Simulation summary

Calculations on Al-site Sn in Sc2AlN3 [P4/nmm] (1 in 8) with DFT (PBE) yield a cell length a of 3.144 Å, a lattice parameter c of 13.04 Å, an average nearest-neighbor distance at the 6-coordinate dopant site of 2.218 Å and a relative change in mean atomic volume of 1.164 %.

With DFT (PBE), we obtain for a (001) surface slab of LuBi (lutetium bismuthide) (about 12 Å thick) a cell length a of 4.397 Å, an avg. NN distance rNN of 3.074 Å and a separation of the outermost nuclei along the surface normal of 9.759 Å.

Calculations on a (111) surface slab of Rb2SbCl6 (about 12 Å thick) with DFT (PBEsol) yield a cell length a of 7.151 Å, an avg. NN distance rNN of 2.723 Å and a separation of the outermost nuclei along the surface normal of 8.689 Å.

With PBE+D3(BJ), we obtain for WSSe [R3m] a cell length a of 3.219 Å, a lattice parameter c of 18.62 Å, a density of 8.788 g/cm^3, an avg. NN distance rNN of 2.452 Å and an avg. interlayer spacing of 6.207 Å.

Calculations on GeSnSSe [R3m] with DFT (PBEsol) yield a cell length a of 3.980 Å, a lattice parameter c of 19.93 Å, a density of 5.509 g/cm^3, an avg. NN distance rNN of 2.725 Å and a shortest interatomic distance of 2.701 Å.

Calculations on In2AlP2Sb [I-4m2] with r2SCAN meta-GGA yield a cell length a of 4.214 Å and a lattice parameter c of 17.90 Å.

Calculations on RhCuAl4 [I422] with DFT (PBEsol) yield a cell length a of 5.977 Å and a lattice parameter c of 4.997 Å.

Calculations on Si2CGe [P3m1] with DFT (PBEsol) yield a cell length a of 3.417 Å and a lattice parameter c of 11.82 Å.

Calculations on TaNbCN [P3m1] with DFT (PBE) yield a cell length a of 3.005 Å, a lattice parameter c of 5.748 Å, a density of 11.08 g/cm^3, an avg. NN distance rNN of 2.245 Å and a shortest interatomic distance of 2.239 Å.

Calculations on WMoSe2Te2 [P3m1] with rev-vdW-DF2 yield a cell length a of 3.418 Å and a lattice parameter c of 13.60 Å.

Calculations on Cr-site vanadium in a sheet of GeCrTe3 (1 in 6) with DFT (PBE) yield a cell length a of 6.908 Å, a separation of the outermost nuclei along the surface normal of 3.457 Å, an average nearest-neighbor distance at the 6-coordinate dopant site of 2.799 Å and a per-atom area change ΔA/A0 of 0.240 %.

Calculations on Ir2Pd [I4/mmm] with DFT (PBE) yield a cell length a of 2.755 Å and a lattice parameter c of 11.69 Å.